Simulation summary

Compound; Symmetry; Case; Method; Remark; Result; experiment
Fe8WMoHf2; #156; -; r²SCAN; -; total magnetic moment per atom 1.40 μB/atom; -
α-SnS; #62; two-dimensional crystal, 2-layer; HSE06@PBE; -; electron affinity χ 3.02 eV; SnS (Pnma): electron affinity = 3.65 eV (single crystal, 300 K, XPS and IPES)
halite (NaCl); -; Br_Cl center, site fraction 1/16; WC; doubtful: it includes the strain energy of another functional's geometry; substitution energy E_sub 0.41 eV; -
WNbSe4; -; Bi_Nb center in a sheet, 25% Bi substitution; GGA-PBEsol; -; DOS near EF (about ±0.4 eV) 0.353 states/eV per atom; -
BeLiAs; #129; neutral v_As center, 48-atom supercell, elemental reference states; MACE-MPA-0+D3(BJ) (machine-learned potential); -; E_form 2.87 eV; -
Cu3Se2; #113; (100) surface, 6.2 Å thick layer; GGA-PBEsol; -; WF 5.39 eV; -
Ga4TeSSe2; P3m1; Br substituting for S, 1 in 4; r2SCAN+D3(BJ)-ATM; doubtful: it includes the strain energy of another functional's geometry; substitution energy E_sub 1.21 eV; -
MoNbS2Se2; #187; neutral v_Mo center, 24-atom supercell, elemental reference states; rev-vdW-DF2; -; E_form 4.98 eV; -
Pb2SeTe; P1; neutral Te-on-Pb antisite (site 5 of 6), 24-atom cell; r²SCAN; -; "avg. 1NN radial relaxation around the defect (+ outward, − inward) 0.025 Å; largest host-atom relaxation distance 0.373 Å"; -
SnCu3; #194; -; r²SCAN; -; DOS near EF (about ±0.4 eV) 0.248 states/eV per atom; -
Si4SeS7; -; two-dimensional crystal; PET-OMAD-S (machine-learned potential); -; enthalpy of formation -0.64 eV per atom; -
WTa; #74; (010) surface, 6.8 Å thick layer; GGA-PBE; -; WF 4.74 eV; -